Zr2NbN3 (Cmmm) / TPSS (remark: doubtful: it includes the strain energy of another functional's geometry) / energy relative to the I4/mmm ordering: 5.529 meV atom⁻¹
Na2MnP2O8 (P4bm) / PBE+U / net spin moment: 0.2 μ_B/atom
ZrTiSn2Se8, 2D slab / DFT (PBEsol) / directional harmonic mean hole mass ⟨1/m_h*⟩⁻¹: 0.626 m_e
NaBiS2 (R-3m), (0001) plane strained biaxially by -1.6% / DFT-LDA / atomic volume: 23 A^3/atom